Simulation summary

DFT-r2SCAN predicts that Br6CsHgY (space group P312) (1 GPa) has a calculated band gap of 2.4 eV.

M11 gives Ca2Se3Sr (space group P-3m1) a calculated band gap of 7.4 eV.

DFT-HSE06 gives KCuGaBO4 (space group I-4) a calculated band gap of 2.8 eV.

DFT-HSE06 predicts that AlCCo2Fe (space group P4/mmm) (+2% isotropic strain within the (100) plane) has a calculated band gap of 0.0 eV.

HSE12s predicts that GeMg2Rh2 (space group C2/m) has a calculated band gap of 0.0 eV.

DFT-HSE06 gives In2GaAs3 (space group P3m1) (on the lattice of In2GaP3) a calculated band gap of 0.9 eV.

GW (G0W0@HSE06) gives F6MoZn (space group R-3) a calculated band gap of 4.4 eV.

HLE17 gives K2Li2SnTe4 (space group C222) a calculated band gap of 1.2 eV.